## BeZn4S3Te2 in R3m, -2% biaxial strain in the (10-10) plane
DFT-HSE06 results
theoretical minimum direct energy gap: 1.341 eV
E_strained − E_unstrained: 6.239 meV/atom
average in-plane stress (tensile positive): -2.208 GPa

## MnFeZn4 in P4/mmm, -0.8% uniaxial strain along [100]
DFT-PBEsol results
min. optical phonon freq. at Γ (imag. as negative): 72.19 cm⁻¹

## NbWGe2Si2 in P4mm, no. 99
rev-vdW-DF2 results
density of states N(E) averaged over approximately EF ± 0.2 eV: 0.257 states/eV per atom

## Zr2PdGa in P4/mmm, no. 123
SevenNet-l3i5 (machine-learned potential) results
remark: doubtful: it relaxed to a cell whose proportions differ from the given one's by over 8%
formation energy from the elements: -0.63 eV/atom

## Nb3W2Al in P4/mmm, on the lattice of V3W2Al
DFT-r2SCAN results
average nearest-neighbour interatomic distance: 2.646 Å
avg. NN distance at the Nb site (14 neighbors): 2.833 Å

## Zr2IrNi3 in R-3m, no. 166
DFT-HSE06 results
volume: 14.5 Å^3/atom

## Ta2Nb3V in R-3m, no. 166
DFT-HSE06 results
polycrystalline P-wave velocity: 5.045 km/s
transverse elastic wave velocity in the polycrystal: 2.303 km/s
elastic Debye temperature θD: 297.8 K

## BaCaOS in P63mc, no. 186
DFT-PBEsol results
formation energy from the elements: -2.40 eV/atom

## alpha-VIr in Cmmm, +1.2% uniaxial strain along [010]
DFT-HSE06 results
theoretical E_gap: 0.00 eV

## Cs3RbCu2P2 in Pm, no. 6, -2.4% biaxial strain in the (100) plane
DD-RSH-CAM results
theoretical minimum direct energy gap: 2.169 eV

## Sc2YAl3N6 in P3m1, no. 156
DFT-HSE06 results
theoretical minimum direct energy gap: 2.436 eV

## Pb5C4Ge in Cm, no. 8
DFT-r2SCAN results
volume: 21.0 Å^3/atom